## Si substituting for Al at the coincidence interface of Al-terminated θ-CuAl2(001) with TiN(001), minimum-energy site, areal solute density 1/0.72 nm⁻², commensurate 1:4 surface cells, θ = 0°, ε(TiN) = 0.3%, 0.3%
r2SCAN results
remark: an idealized interface, with no sites tried inside the TiN
shortest Si-Cu distance from the solute: 2.46 angstrom
shortest Si-Al distance from the solute: 2.55 angstrom
shortest Si-Ti distance from the solute: 2.80 angstrom
shortest Si-N distance from the solute: 3.00 angstrom
Voronoi atomic volume of segregated Si: 15.7 Å^3

## Si substituting for Al at the (101)[010] symmetric tilt grain boundary in θ-CuAl2, most stable site, one solute atom per 0.92 nm²
r2SCAN results
remark: a lower structure of the clean boundary exists
shortest Si-Cu distance from the solute: 2.48 angstrom
shortest Si-Al distance from the solute: 2.53 angstrom
Bader charge of the Si solute: -0.72 e
Voronoi atomic volume of segregated Si: 15.3 Å^3